Calculated properties

formula  symmetry  system  method  remark  result
heavily hafnium-doped ZnO (P63mc, 6.25% of the zinc replaced, 2.6×10²¹ dopant atoms/cm³)  -  periodic array of neutral dopants, at the undoped r2SCAN lattice, no spin-orbit coupling  LAK on r²SCAN geometries  the same calculation in HSE06 missed its lab check  computed change in the band gap on doping (between the host-like band edges) -0.183 eV
CpH adsorbed on bare Ru(0001)  -  coverage 0.99 per nm², intact  r²SCAN+rVV10  -  shortest bond from adsorbate C to surface Ru 2.17 Å; shortest bond from adsorbate H to surface Ru 1.95 Å; largest change in C-C bond length on adsorption 0.089 Å; largest change in C-H bond length on adsorption 0.043 Å
3C-SiC (F-43m) with Sb on 3.7% of the Si sites (1.8×10²¹ cm⁻³)  -  periodic array of neutral dopants, at the undoped r2SCAN lattice, no spin-orbit coupling  HSE06 on r²SCAN geometries  not checked against measurements  Fermi level above the conduction band edge 0.741 eV
4H-carborundum  -  phosphorus–carbon complex (P$_\text{Si}$–C$_\text{Si}$), 4H polytype, charge +1, on the Si site with 4 C at 1.88 to 1.89 Å, atom: P with 4 C at 1.81 to 1.87 Å, part of the defect  r²SCAN ΔSCF  such values missed their lab check, which had only other elements  core-level P 2p binding-energy shift (relative to P on Si's site at charge +1) -0.04 eV; initial-state part of the P 2p shift (relative to P on Si's site at charge +1) 0.00 eV; final-state (screening) part of the P 2p shift (relative to P on Si's site at charge +1) -0.04 eV
anatase TiO$_{2}$ with 1 Ti replaced by Mg plus 1 Mg interstitial per 8 f.u.  -  lowest arrangement found, stress-free, space group P1, the ideal anatase cell's axes a ≤ b  GGA-PBEsol  not checked against measurements  lattice constant a 3.813 Å; lattice constant b 3.923 Å; lattice constant c 9.337 Å; volume per formula unit 34.91 Å³; largest deviation of a cell angle from 90° 0.4 degrees
the reaction CNH* → NH* + C* on Al/Co-terminated CoAl(110)  -  -  rev-vdW-DF2  not checked against measurements  reaction energy (each species adsorbed separately) -0.21 eV
Mo(110) with one threefold-site O atom per two top-layer Mo atoms (2×1 periodicity)  -  C atom (in C2H5S; bonded to 2 H, C and S) of reacted EtSH (split into C2H5S (on Mo) and H (on Mo)), coverage 0.89 per nm²  PBEsol ΔSCF on r²SCAN+rVV10 geometries  its lab check passed, but had no case like this; other products may be lower  core-level C 1s binding energy (from the Fermi level, calibrated to one measured line) 284.66 eV
gaseous W(C6H6)(CO)2  -  name: (benzene)dicarbonyltungsten  ωB97M-V//ωB97X-D3(BJ)  not checked against measurements; spin-contaminated  anion vertical detachment energy 1.79 eV
amorphous In2O3  -  O atom (neighbours In at 2.04 Å (which has 4 O), In at 2.22 Å (6 O), In at 2.29 Å (6 O), In at 2.42 Å (6 O); 3.42 Å from the defect) at an O vacancy (charge +1; the missing O was bonded to 4 In; nearest metals In at 2.0 Å, In at 2.2 Å, In at 2.3 Å, In at 2.7 Å and In at 3.4 Å)  HSE06 on r²SCAN geometries  not checked against measurements; a learned potential made the glass; it may ionize in a larger cell; this form is never the stable one in HSE06  isotropic ¹⁷O hyperfine coupling -22.0 MHz; principal ¹⁷O hyperfine value (smallest in size) -15.3 MHz; principal ¹⁷O hyperfine value (middle in size) -15.4 MHz; principal ¹⁷O hyperfine value (largest in size) -35.2 MHz
cleavage of the Si–O bond by aqueous H$_{2}$PO$_{4}$⁻ in the Si(OH)$_{3}$-OSiH$_{3}$ cluster model of SiO$_{2}$  -  3 further explicit waters, etchant at 1 mol/L, associative path  r²SCAN-D4/SMD//B3LYP-D4  this method missed its lab check  Gibbs energy of the reactant complex relative to the separated reactants (25 °C) -2.5 kJ/mol; Gibbs energy of the first transition state relative to the separated reactants (Si-O forms, 25 °C) 29.7 kJ/mol; Gibbs energy of the first intermediate relative to the separated reactants (adduct, 25 °C) 28.8 kJ/mol; Gibbs energy of the second transition state relative to the separated reactants (H transfer, 25 °C) 51.9 kJ/mol; Gibbs energy of the second intermediate relative to the separated reactants (adduct, 25 °C) 56.2 kJ/mol; Gibbs energy of the product complex relative to the separated reactants (25 °C) 7.1 kJ/mol
CCHCH(C)O_ads on iridium (111)  -  -  rev-vdW-DF2  -  net Bader charge on the adsorbate -0.99 e; work function change on adsorption (one adsorbate per 1.03 nm²) -0.47 eV; highest harmonic wavenumber of the adsorbate 3067 cm-1
Hf$_{0.5}$Zr$_{0.5}$O$_{2}$ (polar orthorhombic, No. 29) doped with La and Ta on 3.12% and 3.12% of the cation sites respectively  -  stress-free, one quasi-random Hf15Zr15LaTaO64 cell, uniform polarization reversal with oxygen crossing the cation planes, through Pbcm  GGA-PBEsol  not checked against measurements  switching barrier 145.8 meV per formula unit; energy of the reversed state relative to the start, with the dopants left in place 0.8 meV per formula unit; spontaneous polarization (half the charge switched along c) 67.3 μC/cm²
a-In–Ga–Zn–O with cation ratio In:Ga:Zn = 1:3:6  -  Ga atom (bonded to 4 O and 1 H; to 4 O without the defect; 1.90 Å from the defect) at an O vacancy holding one H (charge -1; as H on metal; the missing O was bonded to 2 Ga and 2 Zn; nearest metals Ga at 1.3 Å, Zn at 1.8 Å, Zn at 2.0 Å, Zn at 3.1 Å and Ga at 3.6 Å)  r²SCAN  such values missed their lab check; a learned potential made the glass; metals trap two of the electrons, and in HSE06 such forms are almost never as stable as charge +1; includes a lasting rearrangement of the glass  quadrupole coupling C_Q of ⁷¹Ga 13.9 MHz; field-gradient asymmetry η 0.65
NMe3 adsorbed on a free monolayer of MoS2  -  coverage 0.72 per nm², intact  r²SCAN+rVV10  not checked against measurements  adsorption energy (negative if bound) -0.48 eV
the reaction CH3N(CH3)CHC* → N(CH3)2* + CHC* on Al/Ni-terminated NiAl(110)  -  -  harmonic transition-state theory on rev-vdW-DF2  this method missed its lab check on barriers  log10 of the forward rate constant in s⁻¹ (200 °C) 2.5; log10 of the forward rate constant in s⁻¹ (300 °C) 4.6; log10 of the forward rate constant in s⁻¹ (400 °C) 6.0; log10 of the backward rate constant in s⁻¹ (300 °C, per site at unit coverages) 7.7
SiHCl$_{3}$ adsorbed on F-terminated Si(100)-(2×1) with one F per dimer atom  -  coverage 0.85 per nm², reacted: split into SiHFCl2 (with F from the surface, unbound) and Cl (on Si), 1 Si-Cl bond opened  rev-vdW-DF2//r²SCAN+rVV10  not checked against measurements; other products may be lower  reactive adsorption energy from the gas (negative if exothermic) -0.62 eV
the reaction CH2CHCC* → CHCHCC* + H* on Al/Rh-terminated RhAl(110)  -  -  harmonic transition-state theory on optB88-vdW//rev-vdW-DF2  the same calculation in rev-vdW-DF2 missed its lab check on barriers  log10 of the forward rate constant in s⁻¹ (200 °C) 6.1; log10 of the forward rate constant in s⁻¹ (300 °C) 7.2; log10 of the forward rate constant in s⁻¹ (400 °C) 7.9; log10 of the backward rate constant in s⁻¹ (300 °C, per site at unit coverages) 7.8
BN (boron nitride)  P6$_{3}$mc  glide on (10$\bar{1}$0) with slip vector 1/3[$\bar{1}$2$\bar{1}$0], between atomic planes 0.73 Å apart, between its closer planes  LDA on r²SCAN geometries  not checked against measurements  unstable stacking fault energy (relaxed only along the normal) 4930 mJ/m²
amorphous phase of InGaZnO$_{4}$ (3 K/ps quench)  -  O atom (bonded to 3 In and 1 Ga; to 2 In and 1 Ga without the defect; 2.58 Å from the defect) at an O vacancy holding one H (charge +1; as H on metal; the missing O was bonded to 2 Ga and 1 Zn; nearest metals Ga at 1.8 Å, Ga at 2.0 Å, Zn at 2.7 Å, Zn at 2.9 Å and Zn at 3.2 Å)  r²SCAN  not checked against measurements; a learned potential made the glass; without the cell's charged background, about 0.2 eV higher per unit of positive charge; with the core hole its sign may differ  initial-state O 1s binding-energy shift (relative to its element's mean in the defect-free film) 0.18 eV; initial-state O 1s binding-energy shift (relative to the same atom without the defect) 0.13 eV
A15 Mo$_{3}$Ga  -  r2SCAN structure  PBEsol + Boltzmann transport with a constant mean free path  the same calculation in r2SCAN missed its lab check  ordinary weak-field Hall coefficient at 295 K (negative if electron-like) -2.12 ×10⁻¹⁰ m³/C
Mo(PF$_{3}$)$_{3}$(a) → Mo(PF$_{3}$)$_{2}$(a) + PF$_{3}$(a) at the Si-terminated Mo$_{3}$Si(110) surface  -  -  optB88-vdW//rev-vdW-DF2  this method puts whole depositions too far uphill  reaction energy (each species adsorbed separately) 0.15 eV
oxygen vacancy in amorphous In–Ga–Zn–O (In:Ga:Zn = 1:1:4)  -  mean over samples  r²SCAN  a learned potential made the glass; not checked against measurements  long-range migration barrier from the deepest site (charge +2) 1.42 eV
slab model of the orthorhombic Pca21 HfO$_{2}$ (011) surface (free-standing, 8 cation layers)  -  polar axis c, with 1 H2O taken up on each face per 37 Å² cell  r²SCAN on r²SCAN+rVV10 geometries  not checked against measurements; sensitive to the arrangement of H  vacuum level at the polarization's positive face minus that at its negative face -2.40 eV
diamond(111), with one H on each top C atom  -  etch step (*C)3CH + H2O(g) → (*C)3C(OH) + H2(g) (H2O replacing H), 0.88 nm² cell  r²SCAN+rVV10  -  C-O distance at the transition state (a bond that the reaction forms) 2.65 Å; H-H distance at the transition state (a bond that the reaction forms) 1.34 Å; O-H distance at the transition state (a bond that the reaction breaks) 1.02 Å; C-H distance at the transition state (a bond that the reaction breaks) 3.55 Å; lower bound on the transition state's imaginary frequency 119 cm-1